formula	symmetry	case	functional	result
Sr2Ga3	Cmcm	-	BLYP	N(E) within ~0.4 eV of E_F 0.575 states/eV per atom
CsAlTe2	I4/mcm	(100) surface, 13.5 Å film	vdW-DF3-opt2	VBM depth below vacuum 5.34 eV
Ag4Al3GaSe8	P1	-	PET-OMAD-S (machine-learned potential)	volume 24.2 Å^3/atom
Sr3Ca5	Cmmm	La substituting for Ca (site 2 of 3), 1 in 20	DFT (r2SCAN)	N(E) within ~0.4 eV of E_F 1.193 states/eV per atom